DFT results

Calculations on H_i near the SiO2/Si0.5Ge0.5(001) interface, Si0.5Ge0.5 strained to Si (amorphous SiO2 layer, 1.1 Å away from interface 2, bonded to 2 silicon atom(s) when the charge is +1 and 1 when it is -1) with TASK (remark: one site in one model; its rebonding leaves an atom further out short of a bond; its depth differs with its charge; the same calculation in HSE06 missed its lab check) yield a 0/-1 trap level above the Si0.5Ge0.5 valence band edge of 0.15 eV.